First-principles data

When the reaction O-AlCl2* + H2O2 → O-AlCl(OOH)* + HCl (co-reactant's ligand exchange; following O-H* + AlCl3 → O-AlCl2* + HCl; the grafted Al is bonded to one O and one OH of the surface) on α-cristobalite SiO2(101) surface with 4.9 single silanol groups/nm² (1.63 nm² cell) is calculated with RPBE//r2SCAN+rVV10 (remark: r2SCAN+rVV10 missed its lab check on barriers; a higher saddle may lie on the way), the energy barrier relative to the adsorbed reactants is 1.31 eV, the E(TS) − E(separated reactants) is 0.87 eV and the reverse activation barrier E_a,r with respect to the adsorbed products is 0.68 eV.